Crystal	Symmetry	Theory	Linear dichroism of the F K edge [Mb]	Depth of the F K edge's first peak under the conduction band by the Bethe-Salpeter equation [eV]
NF₃	R3̄	BSE on r²SCAN	2.96	8.8
NOF3	R3m	BSE on r²SCAN	3.23	7.6
OF2	Aea2	BSE on r²SCAN	4.62	8.6